Computed values

Compound	Space group	System	experiment	Functional	Remark	Result
Hf/N-terminated HfN(100) with adsorbed cyclo-CH2CH2CH2CH2CH2	-	-	-	rev-vdW-DF2	this method missed its lab check on binding energies; the program warned about an electronic state	harmonic ΔG_ads at 200 °C, 10 Pa 0.67 eV; harmonic ΔG_ads at 300 °C, 10 Pa 0.90 eV; harmonic ΔG_ads at 400 °C, 10 Pa 1.13 eV
MoC	#187	glide on (01-11) with slip vector 1/3[2-1-10]	-	DFT-r2SCAN	-	Burgers vector magnitude of the slip 2.912 Å
antipolar orthorhombic (Pbca) ZrO2 doped with 6.25 cat.% Gd, charge-compensated by oxygen vacancies on 1.56% of the O sites	-	lattice-matched to the polar phase's (111) plane under -3% biaxial strain, own minimum-energy orientation, cation disorder from a single Zr30Gd2O63 SQS	-	DFT-r2SCAN	not checked against measurements	shortest lattice parameter of the pseudocubic cell 5.030 Å; bpc (apc ≤ bpc ≤ cpc) 5.091 Å; long-axis lattice parameter of the pseudocubic cell 5.230 Å
β-Si3N4(0001) with NH2 and NH coverages of 6.0 and 6.0 nm⁻²	-	band of the antisymmetric N-H stretch of NH2 bonded to Mo (mixed with the antisymmetric N-H stretch of NH2 bonded to Si; one mode per cell) at the reacting site after the step N-MoF5* + NH3 → N-MoF4(NH2)* + HF (earlier: MoF6 binds at N-H and loses F as HF; one surface proton had also moved), 1.5 nm² surface cell	-	DFT-PBEsol	not checked against measurements; the product may have lower forms; rough, from few k-points	integrated IR absorption intensity per cell, summed over both in-plane polarisations 17 km/mol
B2 IrAl	Pm-3m	-	a = 2.987 Å (B2, Ir-rich, nominal 49 at.% Al, powder metallurgy alloy, XRD)	DFT-PBEsol	-	lattice constant a 2.989 Å
beta-Ga2O3	#12	Ge–C defect pair (Ge_{Ga}–C_{O}), charge -1, at a 4-fold site of O and a 4-fold site of Ga, Cs symmetry, local vibrational mode: the only one, mainly a stretch of Ge-C	-	DFT-r2SCAN	its lab check passed, but had no case like this	harmonic vibrational frequency shift on substituting ¹³C for the defect's ¹²C -33.1 1/cm
polar orthorhombic (Pca21) ZrO2 with Zn on 3.12% of the cation sites and compensating vacancies on 1.56% of the O sites	-	stress-free, one quasi-random Zr31ZnO63 cell, uniform polarization reversal with oxygen crossing the cation planes, through Pbcm	-	HSE06 on r2SCAN+rVV10 geometries	-	calculated energy band gap (at the transition state) 4.8 eV
N on O's site in amorphous In-Ga oxide (In:Ga = 2:1)	-	mean over sites, Fermi level at the conduction band minimum, against ½N2 and ½O2	-	DFT-HSE06	a learned potential made the glass; not checked against measurements, and a related check on crystals missed	formation energy in charge state +1 5.20 eV; formation energy in charge state -1 4.10 eV
cleavage of the Fe(NO)2–CO bond in gas-phase Fe(CO)(NO)2	-	-	-	PBE0-D3(BJ)//ωB97X-D3(BJ)	not checked against measurements	bond dissociation energy D_0 1.14 eV
wurtzite AlN with In on 16.7% of the cation sites	-	(0001) film at -2% biaxial strain, one quasi-random Al40In8N48 cell, uniform polarization reversal through the layered hexagonal structure	-	r2SCAN+rVV10	this method missed its lab check; real films switch at far lower fields	Ec,int from the path's maximum slope, forward direction 52.6 MV/cm; intrinsic coercive field for backward switching, from the steepest slope of the energy path 52.5 MV/cm
MoO2F + F⁺ + 2e⁻ channel in the electron ionization of gas-phase MoO2F2	-	-	-	ωB97M-V//ωB97X-D3(BJ)	not checked against measurements	thermodynamic threshold (T = 0 K) 22.98 eV
isolated Hf atom on unsupported graphene with a 21.8° tilt GB made up of five- and seven-membered rings	-	at the transition state for crossing the sheet	-	r2SCAN+rVV10	-	vertical distance from the sheet midplane 0.18 Å; electrons lost by Hf according to Bader charge analysis 2.20 e; local magnetic moment on the Hf atom from Hirshfeld partitioning 0.00 μB; total spin moment of the cell 0 μB; minimum Hf–C separation 2.05 Å; distortion energy of the sheet 12.35 eV